First-principles data

beta-beryllium oxide ((110) plane strained biaxially by +4.5%, remaining dimensions unchanged) was studied in r2SCAN (remark: without LO-TO splitting), where its highest phonon wavenumber at q = 0 (without LO–TO splitting) equals 921 1/cm. Experiment gives unstrained BeO (bromellite, P63mc) a highest zone-centre phonon of 1097 cm⁻¹ (Raman).

Within PBEsol, trigonal Ga₆PAs₄Sb (space group P3m1) (remark: without LO-TO splitting) is found to have a highest phonon wavenumber at q = 0 (without LO–TO splitting) of 343 1/cm.

tetragonal CoMgGe (space group P4/nmm) ((001) in-plane biaxial strain of +1.5%) was studied in optPBE-vdW (remark: without LO-TO splitting), where its highest phonon wavenumber at q = 0 (without LO–TO splitting) equals 270 1/cm.

Within HSE03, orthorhombic MoNb₃ (space group Immm) (remark: without LO-TO splitting) is found to have a highest phonon wavenumber at q = 0 (without LO–TO splitting) of 241 1/cm.

hexagonal Zn₃Rh₂La (space group P6/mmm) was studied in SevenNet-l3i5 (machine-learned potential) (remark: without LO-TO splitting), where its highest phonon wavenumber at q = 0 (without LO–TO splitting) equals 226 1/cm.

Within r2SCAN, tetragonal In₂Pt₂CdMg (space group P-4m2) ((001) in-plane biaxial strain of -2%) (remark: without LO-TO splitting) is found to have a highest phonon wavenumber at q = 0 (without LO–TO splitting) of 242 1/cm.

tetragonal Tl₂CuPSe₂ (space group I-4m2) was studied in PBEsol (remark: without LO-TO splitting), where its highest phonon wavenumber at q = 0 (without LO–TO splitting) equals 271 1/cm.

rhombohedral TaBiBa₂O₆ ((10-10) in-plane biaxial strain of +1%) was studied in r2SCAN (remark: without LO-TO splitting), where its highest phonon wavenumber at q = 0 (without LO–TO splitting) equals 769 1/cm.

cubic Sc₃MgN (space group Pm-3m) was studied in PET-OMat-S (machine-learned potential) (remark: without LO-TO splitting), where its highest phonon wavenumber at q = 0 (without LO–TO splitting) equals 383 1/cm.

Within PET-OMAD-S (machine-learned potential), trigonal Al₃InSbAs₃ (space group P3m1) (in the unit cell of GaAl₃SbAs₃) (remark: without LO-TO splitting) is found to have a highest phonon wavenumber at q = 0 (without LO–TO splitting) of 376 1/cm.

trigonal discandium carbide (Sc₂C) (space group P-3m1) ((0001) plane strained biaxially by +1%, remaining dimensions unchanged) was studied in PBEsol (remark: without LO-TO splitting), where its highest phonon wavenumber at q = 0 (without LO–TO splitting) equals 460 1/cm.

cubic ordered Mg₀.₇₅Zn₀.₂₅Te (space group P-43m) ((111) in-plane biaxial strain of +1.5%) was studied in PBEsol (remark: without LO-TO splitting), where its highest phonon wavenumber at q = 0 (without LO–TO splitting) equals 266 1/cm.

cubic GaRh₇ (space group Fm-3m) was studied in HSE06 (remark: without LO-TO splitting), where its highest phonon wavenumber at q = 0 (without LO–TO splitting) equals 272 1/cm.

LiPbSb (space group F-43m) was studied in vdW-DF3-opt2 (remark: without LO-TO splitting), where its highest phonon wavenumber at q = 0 (without LO–TO splitting) equals 174 1/cm.

cubic SnIrSc (space group F-43m) was studied in PET-OMAD-S (machine-learned potential) (remark: without LO-TO splitting), where its highest phonon wavenumber at q = 0 (without LO–TO splitting) equals 213 1/cm.

rhombohedral FeMn₃Hf₂ (space group R-3m) (+1% axial strain in the [0001] direction) was studied in PBEsol (remark: without LO-TO splitting), where its highest phonon wavenumber at q = 0 (without LO–TO splitting) equals 337 1/cm.